{"compound": "rhombohedral AcWN3", "space_group": "R3c, no. 161", "method": "r2SCAN", "volume per atom [A^3/atom]": 14}